compound	symmetry	case	method	result
Al2Ga3TlAs6	P3m1, #156	-	r2SCAN	theoretical band gap 0.22 eV
Ta2ZrTiGe2	I4mm, #107	-	r2SCAN	density of states within about 0.2 eV of the Fermi level 0.462 states/eV per atom
Mg4Bi2AsPO12	Amm2	at 3 GPa	PBEsol	theoretical smallest direct gap 3.612 eV
chalcopyrite MgSiAs2	I-42d	-	r2SCAN+D3(BJ)	volume 23.0 Å³ per atom
Ni2HfMg	Fm-3m, #225	-	SOGGA	formation energy -0.33 eV per atom
Ti4Ir3RhSb4	P-43m	-	LDA	hole mass (harmonic mean over directions) 0.599 m_e
Y4SbP2Se	P2/m, #10	lattice fixed to that of Y4AsP2Se	BEEF-vdW	density of states within about 0.2 eV of the Fermi level 0.247 states/eV per atom
VFeAg2S4	Amm2, #38	lattice fixed to that of Ag2FeSnS4	rev-vdW-DF2	largest spin moment on one atom 3.103 μB